Computed values

- Σ13 [001] STGB on the (320) plane in BCC Ta: RPBE (remark: the same calculation in r2SCAN missed its lab check) interfacial energy of the grain boundary 1.173 J m-2